Compound; Symmetry; Case; Theory; Remark; Result
cubic IrAl; Pm-3m; sulfur trapped by the aluminum vacancy; RPBE on rescaled r2SCAN geometries; "not checked against measurements; the real crystal is probably full of vacancies, unlike this ideal one; the small cell strains the interstitial, raising its energy"; "common logarithm of the vacancy content per matrix atom that puts half of the S in S–vacancy complexes at 100 °C -41.9; common logarithm of the vacancy content per matrix atom that puts half of the S in S–vacancy complexes at 400 °C -23.7; common logarithm of the vacancy content per matrix atom that puts half of the S in S–vacancy complexes at 800 °C -15.3"
amorphous In-Ga mixed oxide with a molar In-to-Ga ratio of 2:1; -; "H atom (of a hydroxyl; nearest O at 0.995 and 1.63 Å; its O has In at 2.08 Å (which has 6 O), In at 2.18 Å (5 O)) at interstitial H (charge -1; as a hydroxyl; nearest metals In at 2.5 Å, Ga at 2.5 Å, In at 2.6 Å, In at 2.6 Å and In at 2.9 Å)"; HSE06 on r2SCAN geometries; "such values missed their lab check, which had only other elements; a learned potential made the glass; it may ionize in a larger cell; metals trap two of the electrons, and in HSE06 such forms are almost never as stable as charge +1; includes a lasting rearrangement of the glass"; "C_Q(²H) 0.196 MHz; electric-field-gradient (EFG) asymmetry η 0.10"